Simulation summary

B2Zr (space group No. 191), dissolved Ga, Δμi ≤ 0 and vacancy E_f ≥ 0 as the only bounds on the rich limits, no limits from other compounds by r²SCAN (remark: this method missed its lab check; may not be converged with the cell's size; this route is in doubt) => Zr-rich equilibrium activation enthalpy of diffusion via V_Zr, with its most stable site as the zero of energy 13.53 eV, equilibrium Ea for Zr-vacancy-assisted diffusion from the ground-state site, B-rich 6.24 eV
ZrC (space group Fm-3m), dissolved Ag, rich limits set by the pure elements or spontaneous vacancies, ignoring other compounds by RPBE on r2SCAN geometries (remark: the same calculation in r2SCAN missed its lab check; this route is in doubt) => Zr-rich equilibrium activation enthalpy of diffusion via V_Zr, with its most stable site as the zero of energy 10.23 eV, equilibrium Ea for Zr-vacancy-assisted diffusion from the ground-state site, C-rich 7.61 eV